{"formula": "product complex of the gas-phase protolysis Ni(CH2CHCH2)Cp + CH3CH2OH → Ni(CH3CH2O)Cp + CH3CHCH2", "case": "S = 0", "xc": "ωB97X-D3(BJ)", "nickel–carbon distance for the bond that the reaction cleaves [Å]": 2.03, "nickel-carbon bond order from Mayer analysis for the bond that the reaction breaks": 1.20, "hydrogen–oxygen distance for the bond that the reaction cleaves [Å]": 4.16, "hydrogen-oxygen bond order from Mayer analysis for the bond that the reaction breaks": 0.00, "Ni-O bond distance (bond that forms during the reaction) [Å]": 1.83, "Mayer bond order of the Ni–O bond formed in the reaction": 0.79}
{"formula": "reactant complex of the gas-phase ligand exchange Ni(CH2CHCH2)Cp + Al(N(CH3)2)3 → Ni(N(CH3)2)Cp + Al(CH2CHCH2)(N(CH3)2)2", "case": "S = 0", "xc": "ωB97X-D3(BJ)", "nickel–carbon distance for the bond that the reaction cleaves [Å]": 1.94, "nickel-carbon bond order from Mayer analysis for the bond that the reaction breaks": 2.01, "aluminum–nitrogen distance for the bond that the reaction cleaves [Å]": 1.78, "aluminum-nitrogen bond order from Mayer analysis for the bond that the reaction breaks": 1.12, "Ni-N bond distance (bond that forms during the reaction) [Å]": 4.23, "Mayer bond order of the Ni–N bond formed in the reaction": 0.00}